Computed values

Task: estimate the DFT-HSE06 result for monoclinic VCo$_2$Te$_6$ in C2/m.
Answer: computed bandgap 0.00 eV

Task: estimate the r2SCAN+rVV10 result for monoclinic Ni$_2$NbTeSe$_2$ in P2$_1$/m.
Answer: formation energy from the elements -0.56 eV/atom

Task: estimate the r2SCAN+rVV10 result for orthorhombic RbGe$_2$Br$_5$ in Cmcm.
Answer: atomic volume 31.2 Å3/atom

Q: What does DFT-r2SCAN give for monoclinic AlCu$_2$Se$_2$S in Cc?
A: The 3d orbital population per Cu atom (occupied states) is 9.7, the occupied Cu 3d band center relative to the Fermi level is -2.17 eV, the 3p orbital population per Al atom (occupied states) is 1.6, the 4p orbital population per Se atom (occupied states) is 4.8, the occupied Se 4p band center relative to the Fermi level is -3.34 eV and the 3p orbital population per S atom (occupied states) is 4.8.